First-principles data

compound & space group & case & theory & remark & result \\
\hline
GdScGe2O7 & C2 & - & DFT-r2SCAN & the magnetic order is undecided & max. atomic moment 6.85 μB; μ_0M_s 0.56 T; energy by which FM order is favored over the best competing order 0.0 meV per magnetic atom \\
Y3In & P63/mmc & neutral Y vacancy, Y-rich & DFT-r2SCAN & - & defect formation enthalpy ΔH$_{f}$ 1.1 eV \\
hexagonal zinc selenide & - & Te replacing Se (Te$_\text{Se}$) & the study of a defect (r²SCAN, against HSE06's band edges) & - & E$_{form}$ (mid-gap Fermi level, growth conditions favoring the defect) 0.20 eV \\
Ca$_{8}$Y$_{7}$Bi$_{8}$GaSe$_{32}$ & Cm & - & DFT-r2SCAN & - & shear modulus 25 GPa; Young's modulus 62 GPa \\